Relaxed structures from a DFT study of an ordered monolayer of the carboxylic acid C7H5F9O2 (R-COOH → RCOO* + ½ H2, R = 1H,1H,2H,2H-perfluorohexyl) on bare Ir(111)

They can include metastable forms, forms that only their symmetry keeps from distorting, and reference structures, such as a clean host or a free molecule. Many lattices were held, and may come from another functional. Learned potentials proposed many of the starting structures, and made any amorphous part.

A slab (14 C, 18 F, 8 H, 40 Ir and 4 O atoms), relaxed in rev-vdW-DF2 with the first 20 atoms held:
84
Lattice="-8.1328 -4.6954 0 1.3555 -7.0432 0 0 0 36" pbc="T T F"
Ir -6.777 -10.174 1
Ir -5.422 -7.826 1
Ir -2.711 -7.826 1
Ir -6.777 -5.478 1
Ir -4.066 -5.478 1
Ir -1.355 -5.478 1
Ir -5.422 -3.13 1
Ir -2.711 -3.13 1
Ir 0 -3.13 1
Ir -1.355 -0.783 1
Ir -6.777 -8.608 3.213
Ir -4.066 -8.608 3.213
Ir -5.422 -6.261 3.213
Ir -2.711 -6.261 3.213
Ir 0 -6.261 3.213
Ir -6.777 -3.913 3.213
Ir -4.066 -3.913 3.213
Ir -1.355 -3.913 3.213
Ir -2.711 -1.565 3.213
Ir 0 -1.565 3.213
Ir -5.438 -9.402 5.435
Ir -6.785 -7.051 5.402
Ir -4.064 -7.049 5.398
Ir -5.422 -4.694 5.397
Ir -2.709 -4.698 5.426
Ir -4.055 -2.355 5.432
Ir -0.004 -0.004 5.437
Ir -1.347 -7.04 5.468
Ir -0.003 -4.707 5.454
Ir -1.364 -2.341 5.464
Ir -5.414 -7.823 7.616
Ir -2.754 -7.827 7.608
Ir -6.74 -5.5 7.598
Ir -4.107 -5.501 7.589
Ir -5.425 -3.138 7.606
Ir 0.042 -3.111 7.601
Ir -6.759 -10.177 7.677
Ir -1.384 -5.458 7.655
Ir -2.73 -3.123 7.662
Ir -1.348 -0.781 7.674
O -1.578 -5.305 9.742
O -6.819 -10.398 9.775
O 0.167 -7.679 9.766
O -2.749 -3.345 9.755
C 0.775 -6.713 10.344
C -2.28 -4.395 10.307
H -2.91 -6.773 11.374
H -4.425 -5.838 11.36
C -2.629 -4.64 11.749
C 0.911 -6.772 11.851
C -3.446 -5.94 11.857
H -0.676 -1.884 11.985
H -7.498 -4.375 12.078
H -3.192 -3.783 12.142
H -0.813 -8.026 12.315
H 0.475 -5.849 12.268
H -1.697 -4.744 12.326
C -1.078 -0.978 12.466
F -3.71 -8.619 12.95
F -5.637 -7.52 12.911
C -3.667 -6.274 13.316
C -4.427 -7.61 13.552
F -4.377 -5.268 13.931
F -2.447 -6.366 13.96
C -0.79 -1.067 13.954
F -0.744 -3.43 14.069
F -7.559 -5.782 14.172
F -2.716 -2.424 14.252
F -6.537 -9.422 14.579
F 0.068 -7.015 14.624
C -1.395 -2.345 14.611
F -4.579 -10.384 14.852
C -4.672 -7.995 15.049
C -5.371 -9.372 15.265
F -5.455 -7.043 15.627
F -3.477 -8.046 15.707
C -1.315 -2.448 16.166
F -0.949 -4.821 16.372
F -3.033 -4.117 16.384
F -5.634 -9.534 16.579
F -0.026 -2.237 16.565
F -2.113 -1.487 16.713
C -1.768 -3.822 16.764
F -1.728 -3.736 18.112

A slab (14 C, 18 F, 8 H, 40 Ir and 4 O atoms), relaxed in rev-vdW-DF2 with the first 20 atoms held:
84
Lattice="1.3555 11.7386 0 -5.4218 0 0 0 0 36" pbc="T T F"
Ir -2.711 1.565 1
Ir 0 1.565 1
Ir -4.066 3.913 1
Ir -1.355 3.913 1
Ir -2.711 6.261 1
Ir 0 6.261 1
Ir -4.066 8.608 1
Ir -1.355 8.608 1
Ir -2.711 10.956 1
Ir 0 10.956 1
Ir -4.066 0.782 3.213
Ir -1.355 0.782 3.213
Ir -2.711 3.13 3.213
Ir 0 3.13 3.213
Ir -4.066 5.478 3.213
Ir -1.355 5.478 3.213
Ir -2.711 7.826 3.213
Ir 0 7.826 3.213
Ir -4.066 10.173 3.213
Ir -1.355 10.173 3.213
Ir -2.721 -0.001 5.423
Ir -0.003 0 5.438
Ir -2.709 4.688 5.44
Ir -4.066 7.037 5.405
Ir -1.355 7.039 5.403
Ir -2.713 9.404 5.44
Ir -0.001 9.388 5.41
Ir -4.073 2.35 5.453
Ir -1.348 2.345 5.459
Ir 0.002 4.678 5.468
Ir -2.688 1.536 7.592
Ir -2.71 6.309 7.595
Ir 0.004 6.297 7.607
Ir -4.078 8.597 7.613
Ir -1.345 8.599 7.615
Ir -0.021 10.923 7.596
Ir 0.006 1.544 7.668
Ir -4.056 3.925 7.664
Ir -1.357 3.921 7.672
Ir -2.709 10.944 7.671
O 0.069 1.344 9.76
O -3.848 4.037 9.756
O -1.566 4.077 9.769
O -2.831 11.12 9.777
C -4.814 0.339 10.341
C -2.713 4.256 10.305
H -4.187 6.317 10.969
C -2.729 4.854 11.693
C -4.987 0.248 11.839
H -1.795 5.424 11.807
H 0.088 2.394 11.929
C -3.956 5.76 11.893
H 0.772 11.586 11.999
H 0.577 5.169 12.153
H -2.925 11.246 12.236
F 0.017 8.219 12.265
C -4.838 1.611 12.527
H -2.707 4.053 12.45
F -2.717 7.669 12.549
H -3.773 1.874 12.628
C -3.681 6.775 12.983
C 0.49 7.6 13.396
F -1.398 1.325 13.8
F -0.454 6.715 13.845
F -1.076 10.162 13.836
C -0.04 1.598 13.906
F -0.645 3.883 13.992
F -3.81 9.594 14.044
F -3.191 6.155 14.115
C 0.698 8.684 14.497
F -4.001 3.335 14.595
F -4.909 0.613 14.695
C 0.107 2.947 14.666
C -0.568 9.497 14.905
F -1.515 8.689 15.422
F -4.254 8.092 15.63
F -0.216 10.405 15.841
C -0.316 2.946 16.17
F -1.492 2.266 16.315
F -1.616 4.967 16.284
F 0.563 5.147 16.547
C -0.517 4.368 16.79
F -4.768 2.314 16.89
F -0.673 4.242 18.126

A slab (14 C, 18 F, 8 H, 40 Ir and 4 O atoms), relaxed in rev-vdW-DF2 with the first 20 atoms held:
84
Lattice="-8.1328 -4.6954 0 1.3555 -7.0432 0 0 0 36" pbc="T T F"
Ir -6.777 -10.174 1
Ir -5.422 -7.826 1
Ir -2.711 -7.826 1
Ir -6.777 -5.478 1
Ir -4.066 -5.478 1
Ir -1.355 -5.478 1
Ir -5.422 -3.13 1
Ir -2.711 -3.13 1
Ir 0 -3.13 1
Ir -1.355 -0.783 1
Ir -6.777 -8.608 3.213
Ir -4.066 -8.608 3.213
Ir -5.422 -6.261 3.213
Ir -2.711 -6.261 3.213
Ir 0 -6.261 3.213
Ir -6.777 -3.913 3.213
Ir -4.066 -3.913 3.213
Ir -1.355 -3.913 3.213
Ir -2.711 -1.565 3.213
Ir 0 -1.565 3.213
Ir -5.419 -9.396 5.435
Ir -6.786 -7.047 5.395
Ir -4.066 -7.044 5.399
Ir -1.36 -7.034 5.446
Ir 1.351 -7.034 5.429
Ir -5.422 -4.686 5.422
Ir -2.712 -4.698 5.436
Ir -1.368 -2.355 5.428
Ir 0.002 -4.712 5.461
Ir -4.069 -2.363 5.464
Ir -5.422 -7.802 7.603
Ir -2.725 -7.816 7.61
Ir -6.777 -5.519 7.598
Ir -4.093 -5.516 7.595
Ir 0.03 -3.105 7.599
Ir -1.355 -0.794 7.608
Ir -6.767 -10.188 7.671
Ir -1.361 -5.485 7.68
Ir -5.428 -3.142 7.675
Ir -2.699 -3.126 7.659
O -2.641 -3.288 9.739
O -4.274 -10.27 9.782
O -6.555 -10.225 9.77
O -1.521 -5.28 9.775
C -2.144 -4.307 10.324
C -5.418 -10.257 10.35
H -2.368 -6.55 11.814
H -3.986 -5.803 11.776
C -2.33 -4.377 11.818
C -5.409 -10.209 11.866
F -7.652 -5.768 11.934
H 0.569 -5.44 11.852
H -5.114 -9.178 12.125
H -2.942 -3.522 12.137
C -2.971 -5.717 12.202
H -5.958 -3.816 12.239
H -1.341 -4.284 12.296
F -0.252 -7.561 12.426
C -6.764 -10.51 12.509
C -0.289 -0.25 12.74
H -6.85 -9.987 13.471
F -2.883 -8.207 13.611
F -4.916 -7.314 13.671
C -3.075 -5.836 13.706
F 0.406 -3.007 13.932
C -3.639 -7.21 14.176
F -3.903 -4.849 14.207
F -1.712 -2.418 14.245
C -0.054 -0.687 14.221
F -1.839 -5.658 14.295
F -6.855 -5.183 14.488
C -0.424 -2.151 14.609
F 0.573 -6.901 15.035
F -5.533 -9.028 15.643
C -3.695 -7.46 15.715
F -4.856 -2.811 15.729
C -4.288 -8.842 16.148
C -0.32 -2.485 16.136
F -2.43 -7.401 16.225
F -4.454 -6.486 16.293
F -0.438 -3.824 16.291
F -7.267 -6.786 16.647
F -1.315 -1.884 16.821
F -4.363 -8.876 17.495

A slab (7 C, 9 F, 4 H, 24 Ir and 2 O atoms), relaxed in rev-vdW-DF2 with the first 12 atoms held:
46
Lattice="-1.3555 7.0432 0 -5.4218 0 0 0 0 36" pbc="T T F"
Ir -5.422 1.565 1
Ir -2.711 1.565 1
Ir -4.066 3.913 1
Ir -1.355 3.913 1
Ir -5.422 6.261 1
Ir -2.711 6.261 1
Ir -4.066 0.782 3.213
Ir -1.355 0.782 3.213
Ir -5.422 3.13 3.213
Ir -2.711 3.13 3.213
Ir -4.066 5.478 3.213
Ir -1.355 5.478 3.213
Ir -4.066 2.345 5.404
Ir -1.357 2.344 5.403
Ir -5.421 4.707 5.437
Ir -2.711 4.705 5.438
Ir -6.774 7.036 5.441
Ir -4.066 7.024 5.468
Ir -5.419 1.601 7.596
Ir -2.709 1.588 7.606
Ir -4.068 3.879 7.608
Ir -1.357 3.868 7.6
Ir -2.707 6.247 7.661
Ir -5.428 6.253 7.67
O -5.636 6.294 9.767
O -2.499 6.268 9.752
C -1.36 6.323 10.328
F -3.973 4.253 11.601
C -1.369 6.501 11.827
F -1.81 3.878 11.934
H -5.309 0.54 11.999
H -3.525 6.552 12.052
H -5.907 6 12.247
C -2.91 4.549 12.433
C -2.658 6.057 12.512
F -3.089 1.729 12.863
F -5.094 2.473 13.458
H -2.618 6.362 13.568
C -3.771 2.458 13.799
C -3.244 3.927 13.821
F -4.21 4.7 14.42
F -2.115 3.985 14.6
F -4.333 0.519 15.049
C -3.649 1.686 15.151
F -2.358 1.394 15.428
F -4.172 2.407 16.165

A slab (7 C, 9 F, 4 H, 24 Ir and 2 O atoms), relaxed in rev-vdW-DF2 with the first 12 atoms held:
46
Lattice="-1.3555 7.0432 0 -5.4218 0 0 0 0 36" pbc="T T F"
Ir -5.422 1.565 1
Ir -2.711 1.565 1
Ir -4.066 3.913 1
Ir -1.355 3.913 1
Ir -5.422 6.261 1
Ir -2.711 6.261 1
Ir -4.066 0.782 3.213
Ir -1.355 0.782 3.213
Ir -5.422 3.13 3.213
Ir -2.711 3.13 3.213
Ir -4.066 5.478 3.213
Ir -1.355 5.478 3.213
Ir -1.352 2.345 5.41
Ir -4.065 2.363 5.447
Ir -5.422 4.698 5.437
Ir -2.717 4.693 5.426
Ir -6.765 7.036 5.432
Ir -4.074 7.04 5.43
Ir -5.434 1.562 7.611
Ir -2.692 1.572 7.608
Ir -1.376 3.887 7.595
Ir -2.685 6.279 7.592
Ir -4.065 3.914 7.668
Ir -5.419 6.264 7.665
O -4.095 4.157 9.771
O -5.313 6.091 9.762
C -4.655 5.155 10.335
C -4.478 5.327 11.826
F -5.687 2.62 11.87
H -3.767 6.165 11.937
H -3.192 3.574 11.976
H -5.427 5.689 12.244
C -3.94 4.112 12.579
C -5.036 3.142 12.971
F -3.516 1.334 13.072
F -0.449 0.122 13.164
H -3.453 4.44 13.511
F -6.003 3.788 13.726
C -4.489 1.954 13.815
C -5.507 0.858 14.263
F -1.201 1.434 14.791
F -3.909 2.471 14.947
F -5.124 6.384 14.959
C -6.319 6.9 15.337
F -1.785 5.887 15.469
F -4.819 0.459 16.533

A slab (7 C, 9 F, 4 H, 24 Ir and 2 O atoms), relaxed in rev-vdW-DF2 with the first 12 atoms held:
46
Lattice="-1.3555 7.0432 0 -5.4218 0 0 0 0 36" pbc="T T F"
Ir -5.422 1.565 1
Ir -2.711 1.565 1
Ir -4.066 3.913 1
Ir -1.355 3.913 1
Ir -5.422 6.261 1
Ir -2.711 6.261 1
Ir -4.066 0.782 3.213
Ir -1.355 0.782 3.213
Ir -5.422 3.13 3.213
Ir -2.711 3.13 3.213
Ir -4.066 5.478 3.213
Ir -1.355 5.478 3.213
Ir -4.065 2.342 5.404
Ir -1.358 2.34 5.401
Ir -5.421 4.704 5.434
Ir -2.711 4.705 5.435
Ir -6.775 7.035 5.445
Ir -4.067 7.022 5.467
Ir -5.42 1.597 7.602
Ir -2.71 1.584 7.607
Ir -4.068 3.876 7.606
Ir -1.357 3.862 7.594
Ir -5.428 6.25 7.668
Ir -2.706 6.249 7.661
O -2.5 6.197 9.746
O -5.637 6.161 9.759
C -1.362 6.083 10.32
H -2.343 3.821 11.228
H -6.01 3.691 11.526
C -1.396 5.715 11.779
C -1.517 4.178 11.865
H -2.276 6.185 12.24
H -5.905 6.065 12.278
F -2.861 1.761 12.562
F -0.739 1.637 13.204
C -1.799 3.757 13.291
C -1.951 2.222 13.484
F -2.983 4.327 13.726
F -6.218 4.198 14.126
F -4.4 6.608 14.205
C -2.428 1.765 14.905
F -3.734 2.127 15.068
C -2.347 0.229 15.161
F -2.422 6.84 15.155
F -1.673 2.378 15.861
F -4.247 6.993 16.363

A slab (7 C, 9 F, 4 H, 28 Ir and 2 O atoms), relaxed in rev-vdW-DF2 with the first 14 atoms held:
50
Lattice="-5.4218 -4.6954 0 1.3555 -7.0432 0 0 0 36" pbc="T T F"
Ir -4.066 -10.174 1
Ir -2.711 -7.826 1
Ir 0 -7.826 1
Ir -4.066 -5.478 1
Ir -1.355 -5.478 1
Ir -2.711 -3.13 1
Ir 0 -3.13 1
Ir -4.066 -8.608 3.213
Ir -1.355 -8.608 3.213
Ir -2.711 -6.261 3.213
Ir 0 -6.261 3.213
Ir -4.066 -3.913 3.213
Ir -1.355 -3.913 3.213
Ir 0 -1.565 3.213
Ir -2.718 -9.398 5.434
Ir -4.064 -7.031 5.445
Ir -1.356 -7.047 5.411
Ir -5.419 -4.699 5.436
Ir -2.715 -4.705 5.432
Ir 0.017 -4.707 5.44
Ir -1.355 -2.356 5.406
Ir -2.699 -7.82 7.615
Ir -0.029 -7.847 7.603
Ir -1.349 -5.486 7.614
Ir -2.676 -3.119 7.603
Ir -0.009 -3.131 7.615
Ir -4.063 -10.169 7.671
Ir -4.059 -5.481 7.675
O -3.96 -10.354 9.761
O -4.184 -5.299 9.773
C -4.777 -4.319 10.336
F -2.045 -3.628 11.395
C -4.922 -4.371 11.838
H -0.348 -0.356 12.036
H -3.313 -5.816 12.111
H -3.861 -10.421 12.192
F 0.51 -3.484 12.461
C -3.696 -4.899 12.583
C -2.575 -3.881 12.644
F -3.042 -2.67 13.128
F -1.002 -5.582 13.165
H -3.976 -5.137 13.62
C -1.416 -4.341 13.58
C -0.159 -3.42 13.65
F -0.547 -2.124 13.863
F -3.443 -7.728 14.606
F -4.227 -9.779 14.75
C -4.564 -8.468 14.787
F -1.922 -4.461 14.851
F 0.35 -3.488 16.002

A slab (7 C, 9 F, 4 H, 28 Ir and 2 O atoms), relaxed in rev-vdW-DF2 with the first 14 atoms held:
50
Lattice="-5.4218 -4.6954 0 1.3555 -7.0432 0 0 0 36" pbc="T T F"
Ir -4.066 -10.174 1
Ir -2.711 -7.826 1
Ir 0 -7.826 1
Ir -4.066 -5.478 1
Ir -1.355 -5.478 1
Ir -2.711 -3.13 1
Ir 0 -3.13 1
Ir -4.066 -8.608 3.213
Ir -1.355 -8.608 3.213
Ir -2.711 -6.261 3.213
Ir 0 -6.261 3.213
Ir -4.066 -3.913 3.213
Ir -1.355 -3.913 3.213
Ir 0 -1.565 3.213
Ir -2.693 -9.404 5.448
Ir -4.078 -7.057 5.441
Ir -1.359 -7.044 5.405
Ir -5.419 -4.696 5.412
Ir -2.71 -4.69 5.434
Ir 0.004 -4.688 5.437
Ir -1.351 -2.352 5.436
Ir -4.064 -10.193 7.619
Ir -2.7 -7.822 7.615
Ir -0.001 -7.793 7.599
Ir -4.071 -5.481 7.614
Ir -1.358 -5.517 7.609
Ir -2.713 -3.139 7.683
Ir 0.008 -3.14 7.67
O -0.195 -3.079 9.758
O -2.48 -3.037 9.776
C -1.331 -2.913 10.324
H 0.274 -7.434 10.931
H -4.986 -5.798 11.527
C -1.298 -2.416 11.746
C -0.644 -1.019 11.726
F 0.926 -5.258 12.005
H -2.326 -2.369 12.129
H -0.711 -3.103 12.369
C 0.5 -7.351 13.043
C -4.187 -10.677 13.132
F -4.191 -3.874 13.124
F -0.847 -7.101 13.24
F -3.584 -7.799 13.458
F -0.429 -1.092 14.093
F -0.392 -4.632 14.236
C 0.886 -5.103 14.377
C -3.615 -8.554 14.586
F -2.358 -8.929 14.902
F 0.955 -5.857 15.509
F -4.108 -7.805 15.594

A slab (7 C, 9 F, 4 H, 28 Ir and 2 O atoms), relaxed in rev-vdW-DF2 with the first 14 atoms held:
50
Lattice="-5.4218 -4.6954 0 1.3555 -7.0432 0 0 0 36" pbc="T T F"
Ir -4.066 -10.174 1
Ir -2.711 -7.826 1
Ir 0 -7.826 1
Ir -4.066 -5.478 1
Ir -1.355 -5.478 1
Ir -2.711 -3.13 1
Ir 0 -3.13 1
Ir -4.066 -8.608 3.213
Ir -1.355 -8.608 3.213
Ir -2.711 -6.261 3.213
Ir 0 -6.261 3.213
Ir -4.066 -3.913 3.213
Ir -1.355 -3.913 3.213
Ir 0 -1.565 3.213
Ir -2.694 -9.405 5.448
Ir -4.077 -7.057 5.44
Ir -1.359 -7.045 5.405
Ir -5.42 -4.698 5.412
Ir -2.71 -4.691 5.434
Ir 0.004 -4.689 5.435
Ir -1.352 -2.353 5.438
Ir -4.064 -10.192 7.617
Ir -2.702 -7.822 7.615
Ir 0 -7.794 7.604
Ir -4.071 -5.482 7.614
Ir -1.357 -5.517 7.605
Ir -2.714 -3.137 7.684
Ir 0.007 -3.138 7.668
O -2.479 -3.108 9.783
O -0.195 -3.144 9.753
C -1.328 -3.093 10.339
F -3.628 -6.665 11.277
C -1.298 -3.033 11.846
H -0.41 -1.027 11.927
H -1.041 -4.041 12.205
H -2.315 -2.808 12.196
C -4.265 -7.082 12.423
C -0.323 -2.001 12.435
F -4.093 -8.452 12.519
F -1.328 -6.482 12.59
F -3.631 -5.076 13.524
H -0.613 -1.845 13.485
C -3.498 -6.441 13.626
C -1.978 -6.773 13.759
F -1.836 -8.109 14.015
F -1.199 -4.679 14.679
F -4.099 -6.843 14.792
F 0.068 -6.456 14.912
C -1.214 -6.015 14.898
F -1.766 -6.254 16.103
